Simulation summary

At the PBE level, tetragonal AuCoMoTi (110) in P4mm, #99 (film 9.0 angstroms in thickness) shows an electron work function of 4.53 eV.

At the PBE level, GaAl4AsP4 in I-4 (remark: doubtful) shows an electron band mass of 0.33 m0.

At the HSE06 level, a sheet of PtS2 in P-3m1 (3 layers) shows an E_vac − E_CBM of 4.74 eV.

At the PBEsol level, a neutral Si-site vacancy (site 6 of 7) in monoclinic W4VGe3Si7 in Cm, #8 (30-site supercell) shows a near-Fermi-level density of states (DOS, window half-width ≈ 0.4 eV) of 0.371 states/eV per atom.

At the PET-OMat-S (machine-learned potential) level, fluorite-type In2Au (111) (film 7.5 angstroms in thickness) shows an E_surf of 0.43 J m⁻².

At the r2SCAN level, trigonal HfSiC2 in P3m1, #156 shows a unit-cell parameter a of 3.303 Å and a cell parameter along the c axis of 16.59 Å.

According to LDA, a (001) slab of low cristobalite (SiO2) (film 10.6 angstroms in thickness) (remark: doubtful: it includes the strain energy of another functional's geometry) has an E_surf of 2.14 J m⁻². As measured, SiO2 (amorphous) has a mean surface energy of 0.259 J/m² (296 K, surface enthalpy, dried precipitated silica gel, heat of solution calorimetry).

At the MACE-MPA-0 (machine-learned potential) level, hexagonal In2AuAgO4 in P-6m2, #187 (remark: without LO-TO splitting) shows a highest Γ-point phonon frequency of 558 1/cm.

At the PET-OMat-S (machine-learned potential) level, orthorhombic TiZrHfCN2 in Amm2, #38 shows a compression modulus of 238 GPa.

At the PBEsol level, a Sn-on-Ge substitution (site 5 of 9) in trigonal Ge3Si in P3m1, #156 (site fraction 1/27) shows a substitutional energy of 0.26 eV.

According to PBE+D3(BJ), monoclinic SnSSe in P2/m, #10 has an average volume per atom of 24.1 A^3/atom.

According to r2SCAN, L12 PdNi3 (111) (film 6.3 angstroms in thickness) (remark: doubtful: it includes the strain energy of another functional's geometry) has an E_surf of 1.75 J m⁻².

At the PBE level, hexagonal YLa3 (0001) in P63/mmc, #194 (film 6.0 angstroms in thickness) shows an electron work function of 3.23 eV.

According to r2SCAN+SOC, a neutral Pb-site vacancy (site 4 of 5) in triclinic SnPb5S4Se2 in P1, #1 (36-atom supercell, elemental reference states) (remark: doubtful: it includes the strain energy of another functional's geometry) has a formation energy E_f of 1.35 eV.

According to PBE, a 2D sheet of GeCrTe3 has a reciprocal of the direction-averaged inverse hole effective mass of 0.189 m0 and a largest atomic spin magnetic moment of 2.854 Bohr magnetons.

At the LDA level, MgCdSn2O6 in R3 shows a reciprocal of the direction-averaged inverse hole effective mass of 2.044 m0 and an alloy formation enthalpy from the R-3 parent compounds CdSnO3 and MgSnO3 of 5.983 meV per atom.